Simulation summary

Compound, Space group, Case, Method, Remark, Energy difference E − E(FM start) [meV per Fe atom]
LiFeAs, P4/nmm, no spin, PBEsol, doubtful: it includes the strain energy of another functional's geometry, 1.62
cubic barium iron oxide BaFeO3, "Pm-3m, cubic", non-spin-polarized, WC, doubtful: it includes the strain energy of another functional's geometry, 899.4
LuFe2O4, R-3m, spins alternating (10-10) planes, PBE, doubtful: it includes the strain energy of another functional's geometry, -87.63
orthorhombic barium iron fluoride BaFeF4, "Cmc21, orthorhombic", "AFM, alternating (001) planes", PBE+rVV10L+U, doubtful: it includes the strain energy of another functional's geometry, -8.94